CsCl-type YPd, (1 1 0) surface by DFT (r2SCAN) → E<sub>surf</sub> 1.10 J/m²
LiCu<sub>15</sub>Cd<sub>8</sub>Si<sub>8</sub>Se<sub>24</sub>S<sub>8</sub> (space group P1) by r2SCANh → formation energy -0.60 eV/atom
Mo<sub>8</sub>Cr (space group I4/mmm) by DFT (r2SCAN) → formation energy 0.06 eV/atom
Ir<sub>2</sub>VTe<sub>2</sub> (space group Pnma) by r2SCAN+rVV10 → interlayer slip barrier per unit area 2.71 meV/Å², interlayer sliding barrier (at the harder gap if there are two) 2.71 meV/Å²
Sc<sub>3</sub>InS (space group Pnma), (0 1 1) surface by r2SCAN+rVV10 → workfunction 2.97 eV
Hf<sub>2</sub>Ti<sub>2</sub>N<sub>3</sub> (space group C2/m), (3 1 -1) surface by DFT (r2SCAN) (remark: on (31−1), next to Hf and Ti) → energy of dissociatively adsorbed NH<sub>3</sub> with adjacent fragments, using the r²SCAN functional -1.98 eV
In2GeSe4 (space group C2/m) by hybrid DFT (HSE06) → computed band gap E<sub>g</sub> 0.55 eV
Sc3Cu4Ge4 (space group Immm) by DFT (r2SCAN) → magnetic moment per atom 0.00 Bohr magnetons per atom
Zn3Mo2O9 (space group P21/m) by DFT (r2SCAN) → theoretical density 4.31 g cm⁻³, ΔE vs. competing phases 8 meV atom⁻¹, atomisation energy per atom 4.87 eV/atom
Y<sub>2</sub>Co<sub>3</sub>Si<sub>5</sub> (space group C2/c), (2 0 -1) surface by DFT (r2SCAN) → E<sub>surf</sub> 1.60 J/m²
Li2O (space group Pnma) by DFT (r2SCAN) → magnetic moment per atom 0.00 Bohr magnetons per atom
Cd<sub>6</sub>PdO<sub>8</sub> (space group Fm-3m) by r2SCAN+rVV10 → theoretical density 7.56 g cm⁻³, ΔE vs. competing phases 9 meV atom⁻¹, atomisation energy per atom 3.52 eV/atom
Lu8Y7GaO16(O2)8 (space group Cm) by DFT (r2SCAN) → modulus of rigidity (G) 51 GPa, elastic modulus (E) 139 GPa
YAl<sub>2</sub>Si<sub>2</sub> (space group P-3m1), (10-13) surface by DFT (r2SCAN) → workfunction 4.19 eV
Sr<sub>2</sub>ZnS<sub>3</sub> (space group Pnma), Cu-on-Zn substitution (CuZn) by r2SCAN, against HSE06's band edges → donor CTL below the CB minimum 2.94 eV, acceptor level above the VBM 1.12 eV, depth of the deepest CTL from the closest band edge 1.12 eV
Ti<sub>3</sub>Ni<sub>2</sub>Zn<sub>3</sub> (space group P-62m) by DFT (r2SCAN) → volume 14.3 A^3/atom